DFT results

tetragonal Cu8Se (space group I4/mmm), (100) face, 3.9 Å film / PET-MAD-S 1.6 (machine-learned potential) / surface energy 1.7 J/m2
hexagonal SrPdP (space group P-6m2), (11-20) face, 6.1 Å film / r2SCAN / surface energy 1.1 J/m2
tetragonal Zr2Co2Cu (space group P4/mbm), (101) face, 12.2 Å film / optB88-vdW (remark: doubtful: it includes the strain energy of another functional's geometry) / surface energy 2.1 J/m2
YPdGe2 (space group P21/m), (110) surface, 8.6 Å film / optPBE-vdW (remark: doubtful: it includes the strain energy of another functional's geometry) / surface energy 0.9 J/m2